DFT results

When the etch step (*Si)Si(OH)3 + H2O(g) + H2O(g) → *SiH + H2O(g) + Si(OH)4(g) (H2O breaking the last Si-Si back bond, with a second H2O as the proton's relay; once the site has reacted with 2 H2O) on hydrogen-terminated silicon (111) with one Si-H bond per top-layer atom (simulation box with 1.15 nm² in-plane area) is calculated with HSE06-D3(BJ)//r2SCAN+rVV10 with a ωB97M-V cluster correction (remark: not checked against measurements), the ΔE$_{ads}$ of the co-adsorbed reactant pair (negative if favorable) is -0.92 eV.